Relaxed structures from a DFT study of W on Ga's site in GaAs (F-43m)

They can include metastable forms and reference structures, such as a clean host or a free molecule. Learned potentials proposed many of the starting structures, and made any amorphous part.

A periodic cell (As128Ga127W, charge +1, net moment 2 μB), relaxed in HSE06:
256
Lattice="-11.3671 11.3671 11.3671 11.3671 -11.3671 11.3671 11.3671 11.3671 -11.3671" pbc="T T T"
Ga 11.338 8.503 -8.503
Ga 8.503 11.339 -8.503
As 7.101 7.101 -7.101
As 12.791 7.103 -7.103
As 9.943 9.944 -7.09
As 7.102 12.791 -7.102
Ga 5.68 5.68 -5.68
Ga 11.36 5.681 -5.681
Ga 8.517 8.517 -5.673
Ga 5.681 11.361 -5.681
As 7.103 4.261 -4.261
As 12.787 4.264 -4.264
As 4.261 7.103 -4.261
As 9.945 7.102 -4.259
As 7.102 9.945 -4.259
As 4.264 12.787 -4.264
Ga 17.04 2.85 -2.85
Ga 2.85 17.04 -2.85
Ga 5.688 2.839 -2.839
Ga 11.366 2.842 -2.842
Ga 2.839 5.688 -2.839
Ga 8.523 5.68 -2.838
Ga 14.205 5.687 -2.843
Ga 5.68 8.523 -2.838
Ga 11.365 8.524 -2.838
Ga 2.842 11.366 -2.842
Ga 8.524 11.365 -2.838
Ga 5.686 14.205 -2.843
As 1.422 1.422 -1.422
As 7.109 1.421 -1.421
As 12.786 1.422 -1.421
As 18.457 1.423 -1.423
As 4.264 4.264 -1.424
As 9.947 4.262 -1.42
As 15.626 4.265 -1.422
As 1.421 7.109 -1.421
As 7.103 7.103 -1.42
As 12.787 7.105 -1.42
As 4.262 9.947 -1.42
As 9.945 9.945 -1.419
As 1.421 12.787 -1.422
As 7.104 12.787 -1.42
As 4.265 15.626 -1.422
As 1.423 18.457 -1.423
W 0 0 0
Ga 5.696 0 0
Ga 11.367 0 0
Ga 17.038 0 0
Ga 8.529 2.843 0.002
Ga 14.205 2.843 -0.002
Ga 2.863 2.864 0.029
Ga 0 5.696 0
Ga 5.685 5.686 0.006
Ga 11.367 5.684 0
Ga 2.842 8.529 0.002
Ga 8.524 8.525 0.001
Ga 0 11.367 0
Ga 5.683 11.367 0
Ga 2.843 14.205 -0.002
Ga 0 17.038 0
As 1.422 -1.423 1.422
As 7.109 -1.421 1.421
As 12.786 -1.422 1.422
As 18.457 -1.423 1.423
As -1.423 1.422 1.422
As 4.276 1.423 1.423
As 9.947 1.422 1.422
As 15.625 1.421 1.421
As 1.423 4.277 1.423
As 7.108 4.265 1.422
As 12.787 4.263 1.42
As -1.421 7.109 1.421
As 4.265 7.108 1.422
As 9.946 7.105 1.42
As 1.421 9.948 1.422
As 7.104 9.947 1.42
As -1.422 12.787 1.422
As 4.262 12.787 1.42
As 1.421 15.625 1.421
As -1.424 18.457 1.423
Ga 5.688 -2.839 2.839
Ga 11.366 -2.842 2.843
Ga 8.529 0.002 2.843
Ga 14.205 -0.002 2.843
Ga 11.368 2.842 2.843
Ga 17.046 2.839 2.839
Ga -2.839 5.688 2.839
Ga 8.529 5.687 2.844
Ga 14.21 5.68 2.838
Ga 0.002 8.529 2.843
Ga 5.686 8.529 2.844
Ga 11.369 8.524 2.838
Ga -2.843 11.366 2.843
Ga 2.842 11.368 2.843
Ga 8.524 11.369 2.838
Ga -0.002 14.205 2.843
Ga 5.68 14.211 2.838
Ga 2.839 17.046 2.839
Ga 17.04 -2.85 2.85
Ga 2.863 0.028 2.864
Ga 0.028 2.864 2.864
Ga 5.694 2.85 2.85
Ga 2.85 5.694 2.85
Ga -2.85 17.04 2.85
As 7.103 -4.261 4.261
As 12.787 -4.264 4.264
As 4.264 -1.424 4.264
As 9.947 -1.42 4.263
As 15.625 -1.422 4.265
As 1.423 1.423 4.277
As 7.108 1.422 4.265
As 12.787 1.42 4.263
As -1.424 4.264 4.265
As 4.266 4.266 4.266
As 9.947 4.264 4.264
As 15.631 4.261 4.261
As -4.261 7.103 4.261
As 1.422 7.108 4.265
As 7.106 7.106 4.264
As 12.789 7.102 4.259
As -1.421 9.947 4.263
As 4.264 9.947 4.264
As 9.946 9.946 4.258
As -4.264 12.787 4.264
As 1.42 12.787 4.263
As 7.102 12.789 4.259
As -1.422 15.626 4.265
As 4.261 15.631 4.261
Ga 5.68 -5.68 5.68
Ga 11.36 -5.681 5.681
Ga 2.839 -2.839 5.688
Ga 8.523 -2.838 5.68
Ga 14.205 -2.844 5.687
Ga 0 0 5.696
Ga 5.686 0.006 5.686
Ga 11.367 0 5.684
Ga -2.839 2.839 5.688
Ga 8.529 2.844 5.687
Ga 14.21 2.838 5.681
Ga 2.85 2.85 5.694
Ga -5.68 5.68 5.68
Ga 0.006 5.686 5.686
Ga 5.687 5.687 5.687
Ga 11.373 5.681 5.681
Ga -2.838 8.524 5.681
Ga 2.843 8.529 5.687
Ga 8.528 8.528 5.679
Ga -5.681 11.361 5.681
Ga 0 11.367 5.684
Ga 5.681 11.373 5.681
Ga -2.844 14.205 5.687
Ga 2.838 14.211 5.681
As 7.101 -7.101 7.101
As 12.79 -7.103 7.103
As 4.261 -4.261 7.103
As 9.945 -4.259 7.102
As 1.421 -1.421 7.109
As 7.103 -1.42 7.103
As 12.787 -1.42 7.105
As -1.421 1.421 7.11
As 4.265 1.422 7.108
As 9.946 1.42 7.105
As -4.261 4.261 7.103
As 1.422 4.265 7.108
As 7.106 4.264 7.106
As 12.789 4.259 7.102
As -7.102 7.101 7.101
As -1.42 7.103 7.103
As 4.264 7.106 7.106
As 9.943 7.103 7.103
As -4.259 9.945 7.102
As 1.42 9.947 7.105
As 7.102 9.943 7.103
As -7.103 12.791 7.103
As -1.42 12.787 7.105
As 4.258 12.789 7.102
Ga 11.338 -8.503 8.504
Ga 8.517 -5.673 8.517
Ga 5.68 -2.838 8.524
Ga 11.365 -2.838 8.524
Ga 2.842 0.002 8.529
Ga 8.524 0.001 8.525
Ga 0.002 2.843 8.529
Ga 5.686 2.844 8.529
Ga 11.369 2.838 8.524
Ga -2.838 5.68 8.524
Ga 2.843 5.687 8.529
Ga 8.528 5.679 8.528
Ga -5.673 8.517 8.517
Ga 0.001 8.525 8.525
Ga 5.679 8.528 8.528
Ga 11.395 8.503 8.503
Ga -8.504 11.339 8.504
Ga -2.838 11.365 8.524
Ga 2.838 11.369 8.524
Ga 8.503 11.395 8.504
As 9.944 -7.09 9.944
As 7.102 -4.259 9.945
As 4.262 -1.42 9.947
As 9.945 -1.419 9.946
As 1.421 1.422 9.948
As 7.104 1.42 9.947
As -1.421 4.263 9.947
As 4.264 4.264 9.947
As 9.946 4.258 9.946
As -4.259 7.102 9.945
As 1.42 7.105 9.947
As 7.102 7.103 9.944
As -7.091 9.944 9.944
As -1.42 9.945 9.946
As 4.258 9.946 9.946
As 9.944 9.945 9.945
Ga 8.503 -8.503 11.339
Ga -8.504 8.503 11.339
Ga 5.681 -5.681 11.361
Ga 2.842 -2.842 11.366
Ga 8.524 -2.838 11.365
Ga 0 0 11.367
Ga 5.683 0 11.367
Ga -2.843 2.842 11.366
Ga 2.842 2.843 11.368
Ga 8.524 2.838 11.369
Ga -5.681 5.681 11.361
Ga 0 5.684 11.367
Ga 5.681 5.681 11.374
Ga -2.838 8.524 11.365
Ga 2.838 8.524 11.369
Ga 8.503 8.503 11.396
As 7.102 -7.103 12.791
As 4.264 -4.264 12.787
As 1.421 -1.422 12.787
As 7.104 -1.42 12.787
As -1.422 1.422 12.787
As 4.262 1.42 12.787
As -4.264 4.264 12.787
As 1.42 4.263 12.787
As 7.102 4.259 12.789
As -7.103 7.103 12.791
As -1.42 7.105 12.787
As 4.258 7.102 12.789
Ga 5.686 -2.843 14.205
Ga 2.843 -0.002 14.205
Ga -0.002 2.843 14.205
Ga 5.68 2.838 14.211
Ga -2.844 5.687 14.205
Ga 2.838 5.68 14.211
As 4.265 -1.422 15.626
As 1.421 1.421 15.625
As -1.422 4.265 15.626
As 4.261 4.261 15.631
Ga 2.85 -2.85 17.04
Ga 0 0 17.038
Ga 2.839 2.839 17.046
Ga -2.85 2.85 17.04
As 1.423 -1.423 18.458
As -1.424 1.423 18.458

A periodic cell (As128Ga127W, net moment 3 μB), relaxed in r2SCAN:
256
Lattice="-11.3357 11.3357 11.3357 11.3357 -11.3357 11.3357 11.3357 11.3357 -11.3357" pbc="T T T"
Ga 11.338 8.516 -8.511
Ga 8.513 11.338 -8.51
As 7.085 7.086 -7.085
As 12.754 7.094 -7.09
As 9.92 9.921 -7.084
As 7.092 12.753 -7.089
Ga 5.668 5.668 -5.669
Ga 11.335 5.674 -5.672
Ga 8.503 8.503 -5.669
Ga 5.673 11.334 -5.671
As 7.086 4.252 -4.253
As 12.751 4.255 -4.253
As 4.251 7.086 -4.252
As 9.919 7.087 -4.252
As 7.086 9.919 -4.251
As 4.255 12.752 -4.253
Ga 5.67 2.838 -2.833
Ga 11.335 2.836 -2.835
Ga 17.002 2.835 -2.835
Ga 2.838 5.67 -2.832
Ga 8.503 5.669 -2.835
Ga 14.169 5.668 -2.833
Ga 5.668 8.503 -2.834
Ga 11.337 8.502 -2.834
Ga 2.836 11.336 -2.835
Ga 8.502 11.337 -2.834
Ga 5.667 14.17 -2.832
Ga 2.834 17.005 -2.833
As 1.413 1.415 -1.358
As 7.084 1.418 -1.417
As 12.752 1.418 -1.417
As 4.267 4.266 -1.419
As 9.919 4.252 -1.417
As 15.586 4.25 -1.416
As 1.417 7.084 -1.416
As 7.092 7.092 -1.419
As 12.753 7.085 -1.417
As 4.251 9.919 -1.417
As 9.921 9.921 -1.418
As 1.418 12.753 -1.417
As 7.084 12.753 -1.417
As 4.25 15.588 -1.416
Ga 5.666 0.004 0.004
Ga 11.336 -0.001 0
Ga 8.502 2.834 -0.001
Ga 14.17 2.833 0
Ga 2.856 2.855 0.009
Ga 0.004 5.665 0.004
Ga 5.678 5.678 -0.001
Ga 11.336 5.667 0
Ga 2.834 8.502 -0.001
Ga 8.506 8.506 0
Ga 0 11.336 0.001
Ga 5.667 11.337 0
Ga 2.833 14.171 0
As 7.084 -1.416 1.418
As 12.752 -1.418 1.419
As 18.419 -1.416 1.415
As 1.416 -1.35 1.417
As -1.356 1.415 1.414
As 4.257 1.423 1.424
As 9.918 1.414 1.415
As 15.587 1.415 1.416
As 12.753 4.25 1.416
As 1.422 4.255 1.423
As 7.087 4.252 1.415
As -1.417 7.083 1.418
As 4.252 7.087 1.415
As 9.92 7.085 1.416
As 1.414 9.917 1.415
As 7.085 9.92 1.416
As -1.418 12.752 1.419
As 4.249 12.754 1.416
As 1.415 15.589 1.416
Ga 5.67 -2.832 2.838
Ga 11.335 -2.836 2.837
Ga 17.003 -2.834 2.835
Ga 8.502 -0.001 2.835
Ga 14.17 -0.001 2.834
Ga 5.674 2.836 2.838
Ga 11.337 2.827 2.828
Ga 17.006 2.831 2.833
Ga -2.832 5.67 2.838
Ga 2.836 5.673 2.836
Ga 8.503 5.666 2.831
Ga 14.172 5.666 2.832
Ga -0.001 8.501 2.835
Ga 5.666 8.503 2.831
Ga 11.337 8.5 2.833
Ga -2.836 11.335 2.837
Ga 2.827 11.337 2.828
Ga 8.5 11.338 2.832
Ga -0.001 14.171 2.834
Ga 5.665 14.173 2.832
Ga -2.833 17.005 2.834
Ga 2.831 17.007 2.832
Ga 2.859 0.008 2.86
Ga 0.009 2.855 2.858
As 9.918 4.24 4.241
As 15.589 4.249 4.25
As 7.081 7.081 4.245
As 12.755 7.082 4.249
As 4.239 9.918 4.24
As 9.916 9.917 4.247
As 1.415 12.754 4.25
As 7.081 12.755 4.248
As 4.248 15.59 4.249
As 7.086 -4.252 4.252
As 12.751 -4.254 4.256
As 4.269 -1.42 4.27
As 9.919 -1.417 4.252
As 15.587 -1.417 4.251
As 1.424 1.422 4.258
As 7.087 1.415 4.254
As 12.754 1.416 4.251
As -1.42 4.267 4.268
As 4.251 4.251 4.252
As -4.252 7.085 4.252
As 1.415 7.087 4.253
As -1.418 9.919 4.252
As -4.254 12.752 4.255
As -1.417 15.588 4.25
Ga 11.338 5.65 5.65
Ga 5.648 11.339 5.648
Ga 5.667 -5.668 5.668
Ga 11.334 -5.672 5.674
Ga 2.838 -2.832 5.671
Ga 8.503 -2.835 5.669
Ga 14.17 -2.834 5.668
Ga 0.004 0.004 5.668
Ga 5.68 -0.002 5.681
Ga 11.336 0 5.669
Ga -2.833 2.838 5.671
Ga 2.837 2.836 5.675
Ga 8.503 2.83 5.668
Ga 14.172 2.832 5.667
Ga -5.669 5.667 5.668
Ga -0.002 5.678 5.679
Ga 5.666 5.666 5.667
Ga -2.835 8.502 5.669
Ga 2.83 8.503 5.667
Ga 8.497 8.498 5.658
Ga -5.671 11.334 5.673
Ga -0.001 11.337 5.668
Ga 11.332 11.333 5.664
Ga -2.833 14.171 5.668
Ga 2.831 14.173 5.666
As 7.084 -7.085 7.085
As 12.754 -7.09 7.092
As 4.251 -4.253 7.087
As 9.919 -4.252 7.087
As 1.417 -1.417 7.085
As 7.094 -1.419 7.095
As 12.753 -1.417 7.086
As -1.417 1.417 7.085
As 4.253 1.415 7.088
As 9.92 1.416 7.087
As 7.081 4.245 7.082
As 12.755 4.25 7.083
As -4.253 4.251 7.087
As 1.415 4.252 7.088
As -7.085 7.086 7.085
As -1.419 7.093 7.094
As 4.244 7.081 7.082
As 9.91 7.055 7.055
As -4.252 9.919 7.086
As 1.415 9.92 7.086
As 7.052 9.91 7.053
As -7.09 12.754 7.092
As -1.417 12.753 7.085
As 4.248 12.755 7.082
As 9.916 12.751 7.081
Ga 11.336 -8.511 8.51
Ga 8.503 -5.669 8.503
Ga 5.669 -2.835 8.504
Ga 11.337 -2.835 8.503
Ga 2.834 -0.002 8.503
Ga 8.508 0 8.508
Ga -0.002 2.834 8.502
Ga 5.667 2.83 8.504
Ga 11.338 2.834 8.501
Ga -2.836 5.669 8.503
Ga 2.83 5.666 8.504
Ga 8.497 5.658 8.498
Ga -5.669 8.503 8.503
Ga -0.001 8.507 8.507
Ga 5.657 8.497 8.498
Ga 11.343 8.456 8.454
Ga -8.51 11.337 8.511
Ga -2.835 11.337 8.503
Ga 2.832 11.337 8.501
Ga 8.452 11.345 8.452
As 9.813 9.818 9.81
As 9.92 -7.085 9.92
As 7.086 -4.252 9.92
As 4.252 -1.418 9.92
As 9.922 -1.419 9.922
As 1.414 1.414 9.918
As 7.086 1.416 9.921
As 4.24 4.24 9.919
As 9.917 4.248 9.918
As -1.418 4.252 9.92
As -4.252 7.087 9.92
As 1.415 7.085 9.921
As 7.056 7.056 9.911
As 12.75 7.086 9.919
As -7.084 9.921 9.92
As -1.419 9.921 9.922
As 4.247 9.917 9.917
As 7.082 12.75 9.917
W 11.242 11.244 11.242
Ga 8.512 -8.511 11.337
Ga 5.674 -5.673 11.335
Ga 2.836 -2.836 11.336
Ga 8.503 -2.835 11.338
Ga -0.001 -0.001 11.336
Ga 5.668 -0.001 11.337
Ga -2.836 2.836 11.336
Ga 2.827 2.827 11.337
Ga 8.5 2.833 11.338
Ga -5.673 5.675 11.336
Ga -0.001 5.668 11.337
Ga 5.65 5.65 11.339
Ga 11.333 5.667 11.333
Ga -8.511 8.516 11.338
Ga -2.835 8.503 11.338
Ga 2.832 8.5 11.338
Ga 8.456 8.459 11.342
Ga 5.664 11.333 11.333
As 9.919 7.087 12.75
As 7.093 -7.091 12.755
As 4.255 -4.255 12.752
As 1.418 -1.418 12.752
As 7.085 -1.418 12.753
As -1.418 1.418 12.752
As 4.25 1.416 12.754
As 1.416 4.25 12.754
As 7.083 4.25 12.755
As -4.255 4.256 12.751
As -7.091 7.095 12.754
As -1.417 7.085 12.753
As 4.249 7.083 12.755
Ga 5.668 -2.834 14.17
Ga 2.834 -0.001 14.17
Ga -0.001 2.833 14.17
Ga 5.667 2.832 14.172
Ga -2.834 5.668 14.17
Ga 2.832 5.667 14.172
As 4.251 -1.417 15.586
As 1.416 1.416 15.587
As 4.25 4.25 15.588
As -1.417 4.251 15.586
Ga 2.835 -2.834 17.002
Ga -2.836 2.836 17.001
Ga 2.833 2.832 17.005
As 1.415 -1.417 18.417

A periodic cell (As128Ga127W, net moment 3 μB), relaxed in HSE06:
256
Lattice="-11.3671 11.3671 11.3671 11.3671 -11.3671 11.3671 11.3671 11.3671 -11.3671" pbc="T T T"
Ga 11.37 8.541 -8.536
Ga 8.539 11.37 -8.536
As 7.105 7.105 -7.104
As 12.788 7.114 -7.111
As 9.948 9.948 -7.104
As 7.113 12.789 -7.111
Ga 5.683 5.684 -5.683
Ga 11.366 5.69 -5.688
Ga 8.526 8.527 -5.684
Ga 5.689 11.367 -5.688
As 7.105 4.263 -4.263
As 12.787 4.268 -4.266
As 4.263 7.105 -4.263
As 9.946 7.106 -4.263
As 7.106 9.947 -4.263
As 4.267 12.788 -4.266
Ga 5.684 2.845 -2.84
Ga 11.367 2.845 -2.844
Ga 17.05 2.843 -2.841
Ga 2.844 5.685 -2.84
Ga 8.526 5.685 -2.842
Ga 14.209 5.684 -2.841
Ga 5.684 8.527 -2.842
Ga 11.368 8.526 -2.842
Ga 2.844 11.368 -2.844
Ga 8.525 11.369 -2.842
Ga 5.684 14.21 -2.841
Ga 2.842 17.051 -2.841
As 1.42 1.42 -1.355
As 7.104 1.421 -1.421
As 12.788 1.423 -1.422
As 18.47 1.419 -1.421
As 4.277 4.278 -1.422
As 9.947 4.264 -1.421
As 15.63 4.263 -1.421
As 1.421 7.104 -1.421
As 7.111 7.112 -1.423
As 12.788 7.105 -1.421
As 4.263 9.947 -1.421
As 9.948 9.948 -1.422
As 1.422 12.789 -1.422
As 7.104 12.789 -1.421
As 4.262 15.631 -1.421
As 1.418 18.472 -1.42
Ga 5.682 0.003 0.004
Ga 11.368 0 -0.001
Ga 8.525 2.842 -0.001
Ga 14.21 2.842 0
Ga 2.863 2.864 0.012
Ga 0.003 5.683 0.004
Ga 5.693 5.694 -0.001
Ga 11.368 5.684 0
Ga 2.841 8.526 -0.001
Ga 8.529 8.53 0
Ga -0.001 11.368 -0.001
Ga 5.683 11.369 0
Ga 2.841 14.211 0
As 1.422 -1.354 1.424
As 7.104 -1.421 1.422
As 12.788 -1.421 1.423
As 18.471 -1.42 1.419
As -1.355 1.421 1.422
As 4.27 1.428 1.428
As 9.945 1.418 1.418
As 15.631 1.42 1.42
As 1.427 4.271 1.428
As 7.107 4.265 1.419
As 12.789 4.262 1.42
As -1.421 7.104 1.421
As 4.264 7.108 1.419
As 9.948 7.106 1.42
As 1.417 9.946 1.418
As 7.105 9.949 1.42
As -1.422 12.789 1.422
As 4.261 12.79 1.42
As 1.419 15.632 1.42
As -1.421 18.472 1.419
Ga 5.685 -2.84 2.845
Ga 11.367 -2.843 2.844
Ga 17.05 -2.841 2.843
Ga 8.526 -0.001 2.842
Ga 14.21 0 2.841
Ga 5.69 2.845 2.845
Ga 11.369 2.835 2.835
Ga 17.054 2.84 2.84
Ga -2.84 5.685 2.845
Ga 2.844 5.691 2.845
Ga 8.527 5.683 2.838
Ga 14.212 5.683 2.84
Ga -0.002 8.526 2.842
Ga 5.682 8.527 2.838
Ga 11.369 8.524 2.841
Ga -2.844 11.368 2.844
Ga 2.834 11.369 2.835
Ga 8.523 11.369 2.841
Ga -0.001 14.211 2.841
Ga 5.682 14.212 2.84
Ga -2.842 17.051 2.843
Ga 2.84 17.054 2.84
Ga 2.866 0.012 2.867
Ga 0.011 2.865 2.865
As 7.105 -4.263 4.263
As 12.787 -4.266 4.268
As 4.279 -1.422 4.279
As 9.947 -1.421 4.264
As 15.63 -1.42 4.263
As 1.427 1.428 4.272
As 7.107 1.419 4.265
As 12.789 1.42 4.262
As -1.423 4.278 4.278
As 4.263 4.263 4.263
As 9.945 4.251 4.251
As 15.632 4.262 4.261
As -4.264 7.106 4.263
As 1.418 7.108 4.265
As 7.1 7.101 4.256
As 12.79 7.103 4.261
As -1.422 9.947 4.263
As 4.25 9.946 4.251
As 9.944 9.945 4.259
As -4.266 12.788 4.268
As 1.419 12.79 4.262
As 7.102 12.791 4.261
As -1.421 15.631 4.263
As 4.261 15.633 4.261
Ga 5.683 -5.683 5.684
Ga 11.366 -5.688 5.69
Ga 2.844 -2.84 5.686
Ga 8.526 -2.842 5.685
Ga 14.209 -2.841 5.684
Ga 0.003 0.004 5.683
Ga 5.694 0 5.695
Ga 11.368 0 5.683
Ga -2.84 2.845 5.685
Ga 2.844 2.845 5.691
Ga 8.527 2.838 5.683
Ga 14.211 2.841 5.683
Ga -5.684 5.684 5.684
Ga -0.001 5.694 5.694
Ga 5.682 5.683 5.682
Ga 11.369 5.664 5.664
Ga -2.843 8.527 5.685
Ga 2.837 8.528 5.683
Ga 8.52 8.521 5.673
Ga -5.689 11.367 5.69
Ga -0.001 11.369 5.683
Ga 5.663 11.37 5.664
Ga 11.363 11.364 5.681
Ga -2.842 14.21 5.684
Ga 2.84 14.212 5.683
As 7.105 -7.104 7.105
As 12.788 -7.111 7.114
As 4.263 -4.263 7.106
As 9.947 -4.263 7.106
As 1.421 -1.421 7.105
As 7.112 -1.423 7.112
As 12.788 -1.42 7.105
As -1.421 1.422 7.105
As 4.264 1.419 7.108
As 9.948 1.42 7.105
As -4.264 4.264 7.105
As 1.418 4.265 7.108
As 7.1 4.256 7.101
As 12.79 4.262 7.103
As -7.105 7.106 7.105
As -1.423 7.112 7.112
As 4.255 7.101 7.101
As 9.937 7.073 7.073
As -4.264 9.947 7.106
As 1.419 9.949 7.105
As 7.072 9.938 7.072
As -7.112 12.789 7.114
As -1.421 12.789 7.105
As 4.261 12.791 7.103
Ga 11.37 -8.537 8.54
Ga 8.527 -5.685 8.527
Ga 5.684 -2.842 8.527
Ga 11.368 -2.842 8.526
Ga 2.842 -0.001 8.526
Ga 8.529 0 8.53
Ga -0.002 2.842 8.526
Ga 5.682 2.838 8.527
Ga 11.369 2.841 8.524
Ga -2.843 5.685 8.527
Ga 2.837 5.683 8.527
Ga 8.52 5.674 8.521
Ga -5.685 8.527 8.527
Ga -0.001 8.53 8.53
Ga 5.673 8.521 8.521
Ga 11.375 8.477 8.476
Ga -8.537 11.37 8.54
Ga -2.843 11.369 8.526
Ga 2.841 11.369 8.524
Ga 8.474 11.376 8.475
As 9.832 9.835 9.831
As 9.948 -7.105 9.949
As 7.106 -4.263 9.947
As 4.263 -1.421 9.947
As 9.948 -1.421 9.948
As 1.417 1.418 9.946
As 7.105 1.42 9.948
As -1.422 4.264 9.947
As 4.251 4.252 9.945
As 9.944 4.26 9.945
As -4.264 7.106 9.947
As 1.419 7.106 9.948
As 7.073 7.074 9.938
As -7.105 9.948 9.949
As -1.422 9.949 9.948
As 4.259 9.945 9.945
W 11.266 11.265 11.267
Ga 8.54 -8.537 11.371
Ga 5.69 -5.688 11.367
Ga 2.844 -2.843 11.368
Ga 8.526 -2.842 11.369
Ga -0.001 0 11.368
Ga 5.683 0 11.369
Ga -2.844 2.845 11.368
Ga 2.835 2.835 11.369
Ga 8.523 2.842 11.369
Ga -5.689 5.69 11.367
Ga -0.001 5.684 11.369
Ga 5.664 5.665 11.37
Ga 11.363 5.682 11.364
Ga -8.537 8.541 11.371
Ga -2.842 8.526 11.369
Ga 2.841 8.524 11.369
Ga 8.477 8.478 11.375
Ga 5.681 11.364 11.364
As 7.113 -7.111 12.788
As 4.267 -4.266 12.787
As 1.422 -1.421 12.788
As 7.104 -1.42 12.789
As -1.422 1.423 12.788
As 4.261 1.42 12.79
As -4.266 4.268 12.787
As 1.419 4.262 12.79
As 7.102 4.262 12.791
As -7.112 7.114 12.789
As -1.421 7.105 12.789
As 4.261 7.103 12.791
Ga 5.684 -2.841 14.21
Ga 2.841 0 14.21
Ga -0.001 2.842 14.21
Ga 5.682 2.841 14.212
Ga -2.842 5.684 14.21
Ga 2.84 5.683 14.212
As 4.262 -1.42 15.63
As 1.419 1.42 15.632
As -1.421 4.263 15.63
As 4.261 4.262 15.633
Ga 2.843 -2.841 17.051
Ga -2.842 2.843 17.051
Ga 2.839 2.84 17.054
As 1.419 -1.42 18.471
As -1.421 1.419 18.471
